* Ba4Na4Se3SF4 (I4mm): Hartree-Fock (remark: doubtful: it includes the strain energy of another functional's geometry) ΔH_mix relative to BaNaSeF (P4/nmm) and BaNaSF (P4/nmm) 1.961 meV/atom